With r²SCAN, we obtain for the (21-31)-twin boundary in A3-structured Re (remark: not checked against measurements) a work of separation of 5.43 J/m². With PBEsol, we obtain for the Σ79 (11 1 6)[11-2] symmetric tilt grain boundary in bcc W (remark: not checked against measurements) a work of separation of 5.13 J/m². Calculations on MoSi2 (C11b), (113)[1-10] symmetric tilt grain boundary with r²SCAN (remark: not checked against measurements) yield a work of separation of 3.18 J/m². Calculations on the Σ87 (11 -7 2)[11-2] symmetric tilt grain boundary in bcc Ta with r²SCAN (remark: not checked against measurements; may depend on the cell's size) yield a work of separation of 4.08 J/m². With RPBE, we obtain for the Σ77 (8-23)[11-2] symmetric tilt grain boundary in CsCl-type RuAl (remark: not checked against measurements) a work of separation of 3.18 J/m². Calculations on the Σ11 (332)[1-10] symmetric tilt grain boundary in rock-salt TiN with RPBE (remark: not checked against measurements) yield a work of separation of 2.62 J/m². With RPBE, we obtain for the (413) TB in C11b WSi2 (remark: not checked against measurements) a work of separation of 2.73 J/m². With PBEsol, we obtain for the Σ3 (77-5)/(-1 -1 11) asymmetric tilt boundary with a [1-10] tilt axis in diamond-structured Si (remark: not checked against measurements; a lower structure may exist; may not be converged; may depend on the cell's size) a work of separation of 2.39 J/m². With PBEsol, we obtain for the Σ83 (735)[11-2] symmetric tilt grain boundary in rock-salt HfN (remark: not checked against measurements) a work of separation of 3.32 J/m². With RPBE, we obtain for the fcc Ir(111)/B/fcc Ir(111) junction with 12.1 B atoms per nm² (layers from bottom to top, close-packed rows in parallel, the two leads related by a twin) (remark: the same calculation in r2SCAN missed its lab check; an idealized interface) a work of separation (at the weakest cut) of 3.72 J/m². With PBEsol, we obtain for the Σ3 (55-1)/(117)[1-10] asymmetric tilt grain boundary in CsCl-type NiAl (remark: not checked against measurements; a lower structure may exist) a work of separation of 3.82 J/m². With PBEsol, we obtain for the Σ11 (113)[1-10] symmetric tilt grain boundary in rock-salt TiC (remark: not checked against measurements) a work of separation of 5.11 J/m². Calculations on the Σ51 (117)[1-10] symmetric tilt grain boundary in fcc Al with r²SCAN (remark: not checked against measurements; the cut leaves faces that lie above the crystal's plain ones) yield a work of separation of 1.73 J/m². With RPBE, we obtain for the bcc Mo Σ3[1-10](33-2)/(-1 -1 14) ATGB (remark: not checked against measurements) a work of separation of 4.71 J/m². With r²SCAN, we obtain for the fcc Cu(111)/N/fcc Cu(111) junction with 12 N atoms per nm² (layers from bottom to top, close-packed rows in parallel, the two leads related by a twin) (remark: this method missed its lab check; an idealized interface; the parted faces rebuild; a lower structure may exist) a work of separation (at the weakest cut) of 1.80 J/m². Calculations on the (10-12) twin boundary in WC-type TaN with r²SCAN (remark: not checked against measurements) yield a work of separation of 5.27 J/m².